DFT results

| Formula | Case | Theory | d(Ge–O, ligand alcohol) [Å] | Length of the bond between Ge and the carboxyl O of the ligand [Å] | Ge–OH₂ distance [Å] |
|---|---|---|---|---|---|
| aqueous [Ge(C4H4O6)(H2O)] | distorted trigonal pyramidal, singlet, ligand bound by 1 alcohol O and 1 carboxyl O, protonated at alcohol O and carboxyl O; ligand, in any protonation state: L-tartrate | B3LYP-D4/C-PCM with no outer waters | 1.870 | 1.968 | 2.152 |